DFT results

Crystal  Theory  Remark  Standard reduction potential on the SHE scale [V]
aqueous half-reaction [GeF(OH)5]²⁻ + 2 H⁺ + 2 e⁻ → [GeOF(OH)]²⁻ + 3 H2O  ωB97M-V/SMD//B3LYP-D4 with 12 explicit outer waters  the method's mean absolute error on like measurements is 0.19 V  -0.42